Simulation summary

Formula	Symmetry	Case	Method	Remark	Result
layered hexagonal GaN, held flat	-	cell relaxed to zero stress	r2SCAN+rVV10	-	effective coordination number (ECN) of Ga 3.4; mean Ga bond length 1.932 Å; effective coordination number (ECN) of N 3.4; mean N bond length 1.932 Å
bare Mo(110) surface	-	reaction Mo(NMe2)4 → Mo(NMe2)3* + NMe2* (Mo(NMe2)4 = tetrakis(dimethylamido)molybdenum) at a full inhibitor layer of aniline (bound by aniline → C6H6N* + ½ H2; 2.6 per nm²), less one molecule per cell,, in-plane cell area 1.54 nm², pressure of the gas 10 Pa	transition-state theory on optB88-vdW//r2SCAN+rVV10	not checked against measurements; an unconfirmed saddle; its electronic state is in doubt; with estimated vibrations	decadic logarithm of the rate coefficient in s⁻¹ for reaction out of the adsorbed state at 250 °C -2.6
bare a-InGaZnO$_{4}$	-	C atom (bonded to 2 H, C and Ga; one of 2 alike) of intact adsorbed GaEt3, adsorbate coverage of 0.86 per nm²	PBEsol ΔSCF on r2SCAN+rVV10 geometries	not checked against measurements; one small patch, and a learned potential made the glass; partly dissociated, with a bond stretched by over 18%; at best metastable, as a reacted form is lower	core-level C 1s binding-energy shift (relative to C bonded to 2 H, C and Ga in gaseous GaEt3) 0.01 eV
Si(100)-(2×1), with one F on each dimer atom	-	etch step (*Si)CF3 + HF(g) → *SiF + CHF3(g) (HF breaking the last C-Si back bond; once the site has reacted with 2 F2; C in place of the reacting Si atom), 1.18 nm² cell	transition-state theory on HSE06-D3(BJ)//r2SCAN+rVV10	r2SCAN+rVV10 missed its lab check on barriers	decadic logarithm of the barrier-crossing frequency per vacant site in s⁻¹ from the gas at 1 Torr and 25 °C -26.1; decadic logarithm of the barrier-crossing frequency per vacant site in s⁻¹ from the gas at 1 Torr and 250 °C -13.5; decadic logarithm of the barrier-crossing frequency per vacant site in s⁻¹ from the gas at 1 Torr and 600 °C -6.6; log10 of the rate constant in s⁻¹ for passage from the adsorbed state through the TS at 25 °C -20.3; log10 of the rate constant in s⁻¹ for passage from the adsorbed state through the TS at 250 °C -6.1
β-Si3N4(0001) with 6.0 NH2 and 6.0 NH per nm²	-	band of the Si-N stretch of NH2 bonded to Si (mixed with the motion of the slab's own bonds; 2 modes per cell) at the reacting site before the step N-H* + HfCp(NMe2)3 → N-Hf(C5H5)(NMe2)2* + HNMe2, 1.5 nm² cell	GGA-PBEsol	not checked against measurements; rough, from few k-points	absolute IR intensity A per cell (E ∥ surface, both directions summed) 210 km/mol
Ca2 Na2 O10 Ta3	No. 139	r2SCAN-relaxed structure	r2SCAN meta-GGA	-	ρ₀λ product along a (constant mean free path approximation) 33.3 ×10⁻¹⁶ Ω m²; ρ₀λ product along c (constant mean free path approximation) 45000 ×10⁻¹⁶ Ω m²; ρλ (constant λ, from direction-averaged σ) 50.0 ×10⁻¹⁶ Ω m²
amorphous SiO$_{2}$ with 4.1 OH groups/nm²	-	Ta atom (in C10H31N5Ta; bonded to 5 N, and to O of the surface) of reacted Ta(NMe2)5 (turned into C10H31N5Ta (with H from the slab, on O)), adsorbate coverage of 0.69 per nm²	HSE06 ΔSCF on r2SCAN+rVV10 geometries	not checked against measurements; one small patch, and a learned potential made the glass; the surface is metastable, as it has a lower form; other products may be lower; less sure for a transition metal in a compound	core-level Ta 4f7/2 binding-energy shift (relative to Ta bonded to 5 N in gaseous Ta(NMe2)5) 0.62 eV
HfSe$_{2}$ monolayer supported on a polar α-In$_{2}$Se$_{3}$-like In$_{2}$S$_{3}$ monolayer	-	1×1 on 1×1 unit cells, polar layer strained to match, value with its dipole toward HfSe$_{2}$ minus value with it pointing away	rev-vdW-DF2 with spin-orbit coupling	not checked against measurements; rough, as the gap is nearly or fully closed	mean electrostatic potential shift Δφ at the atoms of HfSe$_{2}$ minus that at the atoms of the polar layer 1.249 V
pristine Ru(0001)	-	adsorbed product of the step MoCl5 → MoCl4* + Cl*, adsorbate coverage of 0.99 per nm²	r2SCAN on r2SCAN+rVV10 geometries	the product may have lower forms	work function of the adsorbate-covered surface 4.78 eV
the reaction AlHI2* → AlI2* + H* on Al/Co-terminated CoAl(110)	-	-	optB88-vdW//rev-vdW-DF2	this method puts whole depositions too far uphill; an adsorbate has partly split; a bond is so stretched that an adsorbate may be little more than its pieces	reaction energy relative to isolated adsorbed species, without coadsorbate interactions -0.44 eV
gaseous Al(CH3CH(CH2)CH3)2(Me-amd)	-	10 Pa in 100 Pa of N2, Me-amd: N,N'-dimethylacetamidinate	unimolecular rate theory on ωB97M(2)//PBE0-D3(BJ)	the same calculation in ωB97M-V missed its lab check on main-group rates; faster routes may be missing	log10(k$_{tot}$/s⁻¹) for one-step unimolecular decomposition at 100 °C -19.1; log10(k$_{tot}$/s⁻¹) for one-step unimolecular decomposition at 200 °C -12.3; log10(k$_{tot}$/s⁻¹) for one-step unimolecular decomposition at 300 °C -7.8; log10(k$_{tot}$/s⁻¹) for one-step unimolecular decomposition at 400 °C -4.5; T$_{dec}$ (total one-step unimolecular decomposition rate = 0.01 s⁻¹) 490 °C
freestanding (101)-oriented rutile GeO$_{2}$ (P42/mnm) film 6 cation layers thick	-	2×1 supercell, 2 H$_{2}$O adsorbed on each surface per 46 Å² cell	r2SCAN+rVV10	not checked against measurements	average metal–oxygen bond distance for surface O bonded to 2 cations 1.80 Å; average Bader charge on surface O atoms bonded to 2 cations -1.24 e; average metal–oxygen bond distance for surface O bonded to 3 cations 1.92 Å; average Bader charge on surface O atoms bonded to 3 cations -1.28 e; avg. M–OH bond length (surface OH, bound to 1 cation) 1.84 Å; ⟨q$_{Bader}$⟩ of μ_1-OH at the surface -0.62 e
ion-pair production in the gas phase (e + SiFI$_{2}$ → SiFI⁺ + I⁻ + e)	-	-	CCSD(T)//ωB97X-D3(BJ)	not checked against measurements	thermodynamic energy threshold E$_{thr}$ at 0 K 7.80 eV
H interstitial in an amorphous In-Ga mixed oxide (In:Ga = 1:1 by moles of metal)	-	+1 charge, hydroxyl H on an O linked to In at 2.17, 2.34, 2.59 Å, next O at 2.03 Å from H	r2SCAN meta-GGA	a learned potential made the glass; this method's wavenumbers just missed their lab check	harmonic wavenumber of the O–H stretching mode 3479 cm^-1; oxygen–hydrogen bond length 0.980 Å; Bader charge of H 0.61 e
single Sc atom on freestanding monolayer 1H-MoSe$_{2}$ with one Mo and its six coordinating Se atoms removed	-	-	RPBE on r2SCAN+rVV10 geometries	the same calculation in r2SCAN+rVV10 missed its lab check; may not be converged; includes a lasting relaxation of the sheet; the empty opening is metastable	energy at the top of the pass-through barrier, relative to the atom far from the sheet -6.30 eV; relative energy of the pass-through transition state (zero: adatom on pristine sheet) -5.00 eV
a single Ru adatom on Cu(100) with Ag in a quarter of its top layer	-	-	transition-state theory on RPBE with r2SCAN+rVV10's prefactor	not checked against measurements; the adatom is metastable, as it's lower once it enters or rearranges the surface; the added element's arrangement is assumed; the prefactor is assumed, and may be tenfold off	k$_{ex}$ per path, adatom ↔ surface atom (T = 25 °C) 5.8e+08 s⁻¹; k$_{ex}$ per path, adatom ↔ surface atom (T = 100 °C) 3.5e+09 s⁻¹; k$_{ex}$ per path, adatom ↔ surface atom (T = 250 °C) 2.7e+10 s⁻¹; k$_{ex}$ per path, adatom ↔ surface atom (T = 400 °C) 8.4e+10 s⁻¹
S solute at the Σ3 (111)[1$\bar{1}$0] STGB in fcc Rh	-	solute coverage of one atom per 0.75 nm²	GGA-PBEsol	only its sign in r2SCAN was checked against measurements	ΔW$_{sep}$ per solute atom (Rice-Wang), as-cleaved solute site, negative for embrittlement -1.89 eV
interstitial N in a stack of amorphous HfO$_{2}$ sandwiched between TiN(001) electrodes	-	interface 1, 2.2 Å from the electrode's surface plane, 8.6×10¹³ /cm²	r2SCAN meta-GGA	one site in one model; the defect moves or rebonds away from this site; includes a wider rearrangement of the stack; only its sign was checked against measurements	electron barrier shift (positive for an increase in effective work function) 0.66 eV
amorphous InGaZnO_x (In/Ga/Zn molar ratio 1/4/1)	-	O atom (neighbours Ga at 1.87 Å (which has 4 O), Ga at 1.95 Å (4 O), Ga at 2.14 Å (5 O), Ga at 2.30 Å (6 O); 3.93 Å from the defect) at an O vacancy holding one H (charge +1; as H on metal; the missing O was bonded to 1 In and 2 Ga; nearest metals Ga at 1.9 Å, In at 2.5 Å, Ga at 2.9 Å, Ga at 2.9 Å and Ga at 3.3 Å)	r2SCAN meta-GGA	such values missed their lab check; a learned potential made the glass	NQCC C_Q for ¹⁷O 4.24 MHz; quadrupolar asymmetry parameter η$_{Q}$ 0.78
c-boron nitride	-	C$_\text{B}$-V$_\text{N}$, ground-state configuration in each charge state	r2SCAN meta-GGA	not checked against measurements	defect relaxation volume in charge state +1 at E$_{F}$ = E$_{VBM}$ -1.5 Å3; relaxation volume in charge state +1 with the Fermi level at the conduction band minimum -1.0 Å3; formation energy shift per percent of tensile biaxial (001) strain, q = +1, at E$_{F}$ = E$_{V}$ 57 meV/%; strain sensitivity of the defect formation energy under [110] uniaxial tensile stress, signed minimum over orientations (q = +1, Fermi level at VBM) -27 meV/%; max ∂E$_{form}$/∂ε for [110] uniaxial stress, tension positive, maximum taken over orientations, charge state q = +1, ε$_{F}$ = VBM 85 meV/%
an isolated pair of neutral Cr and Hf atoms	-	lowest electronic state found, relative to the separate atoms	scalar-relativistic MP2	not checked against measurements; lacks spin-orbit coupling, which matters here	interaction potential at an internuclear distance of 1 Å 113.0 eV; interaction potential at an internuclear distance of 1.1 Å 64.16 eV; interaction potential at an internuclear distance of 2 Å 0.369 eV
am-HfO$_{2}$ with 6.7 F per nm² of surface	-	ligand transfer F* + Zn(C2H5)2 → C2H5* + ZnF(C2H5), which hands C2H5 to a top Hf atom (originally bonded to 5 F and 1 O), 1.19 nm² supercell	rev-vdW-DF2//r2SCAN+rVV10	not checked against measurements; one patch of a glass that a learned potential made; the surface is metastable, as it has a lower form	E$_{ads}$ before reaction (negative = bound) -0.79 eV; energy change of reaction, separated reactants to products after desorption 1.02 eV; reaction energy before product desorption, relative to the separated reactants 0.12 eV; energy to desorb the gaseous product 0.90 eV
bare Al(100) surface	-	removal of one surface atom as Al(g), 1.27 nm² supercell	r2SCAN+rVV10	not checked against measurements; an upper bound	energy cost of removal at the easiest site found, with any ligands abstracted from the surface 4.15 eV
single interstitial Cu atom in a-TiO$_{2}$	-	+2 charge state, Fermi level at the middle of the gap, averaged over supercells using the most stable site in each	HSE06 on r2SCAN geometries	not checked against measurements; a learned potential made the glass	dissolution energy with respect to a free Cu atom -4.27 eV